With optB88-vdW//rev-vdW-DF2, we obtain for the reaction Ir(EtCp)(chd)* + O* → Ir(chd)* + cyclo[C(CH2CH3)(O)CHCHCHCH]* on Ir(111) precovered with 7.4 O per nm² (1.61 nm² cell, chd: 1,3-cyclohexadiene) (remark: the same calculation in rev-vdW-DF2 missed its lab check on clean surfaces' barriers; includes a transfer of charge that depends on the cell, and is probably overstated; an adsorbed state may be short-lived; the path may rise further; only an estimate, as no saddle converged) an activation barrier with respect to the separately adsorbed reactants of 1.43 eV.